{"compound": "HfZrO4", "space_group": "Pc", "system": "S_{O}, on the O site with 2 Hf + 2 Zr neighbours at a mean 2.19 Å, net spin 0 μB at charge +4 and 1 μB at charge +3, in a metastable form at charge +3", "method": "r²SCAN", "remark": "it has rearranged away from the named sites; one charge is never the lowest (negative U); the host also self-traps holes; such energies were too low in their lab check", "vertical photoionization energy for hole emission from charge state +4 [eV]": 3.92}
{"compound": "monoclinic HfO2", "space_group": "P21/c", "system": "interstitial H next to interstitial O, net spin 1 μB at charge +2 and 0 μB at charge +1, in a metastable form at charge +1", "method": "HISS", "remark": "the pair isn't bound at some charges; one charge is only metastable; the host also self-traps holes; such values missed their lab check", "vertical photoionization energy for hole emission from charge state +2 [eV]": 3.06}
{"compound": "baddeleyite (ZrO2)", "system": "Au_{Zr}, net spin 0 μB at charge +1 and 1 μB at charge 0", "method": "r²SCAN", "remark": "one charge is never the lowest (negative U); the host also self-traps holes; such energies were too low in their lab check", "vertical photoionization energy for hole emission from charge state +1 [eV]": 3.46}